Calculated properties

crystal & case & theory & remark & solute binding energy at the most stable site relative to an interstitial site in bulk Ta, negative if bound [eV] \\
\hline
N segregant at the Σ3 (112)[1$\bar{1}$0] STGB in bcc Ta & 0.80 nm² per solute atom & r2SCAN & this method missed its lab check & -0.39 \\